DFT results

(10-16)[1-210] symmetric tilt GB in hcp Re
functional: r²SCAN
remark: may depend on the cell's size
shortest Re-Re distance: 2.55 Å